Computed values

We ran r2SCAN+rVV10 on the reaction Mo(NtBu)2(NMe2)* + H2 → MoH(NtBu)2* + HNMe2 on β-Si3N4(0001) with 6.0 OH and 6.0 NH per nm², carrying the product of O-H* + Mo(NtBu)2(NMe2)2 → O-Mo(NtBu)2(NMe2)* + HNMe2 (1.50 nm² cell) (remark: the precursor's own reaction is doubtful; the reference surface relaxed to a lower form; the slab has a lower form) and found that its interatomic distance across the newly formed Mo–H bond in the relaxed product is 1.71 Å.
When the reaction MoOF3* + H2 → MoHOF2* + HF on TiN(111), with a full layer of O in the places of the next N, and H on one O in three, carrying the product of O-H* + MoOF4 → O-MoOF3* + HF (0.93 nm² cell) is calculated with r2SCAN+rVV10 (remark: the reference surface relaxed to a lower form), the interatomic distance across the newly formed Mo–H bond in the relaxed product is 1.69 Å.
We ran r2SCAN+rVV10 on the reaction Mo(cht)(CO)2* + H2 → Mo(cht)(CO)(H2)* + CO on a-Ta2O5:OH (4.7 per nm²) with Mo(cht)(CO)2* from the Mo(cht)(CO)3 → Mo(cht)(CO)2* + CO step (1.27 nm² cell) (remark: one patch of a glass that a learned potential made; the slab has a lower form) and found that its interatomic distance across the newly formed Mo–H bond in the relaxed product is 1.83 Å.